Computed values

wurtzite gallium mononitride, Ga-site Mg next to Ga-site Sc (Mg_{Ga}–Sc_{Ga}), charge -1, atom: Sc with 4 N at 2.03 to 2.07 Å, part of the defect by r²SCAN ΔSCF (remark: such values missed their lab check, which had only other elements) -> Sc 2p core-level binding energy shift relative to substitutional Sc on the Ga site in charge state 0 -0.53 eV, initial-state Sc 2p binding-energy shift with respect to the Sc_Ga defect with charge 0 -0.55 eV, final-state contribution to the Sc 2p core-level shift relative to Sc on the Ga site in charge state 0 0.02 eV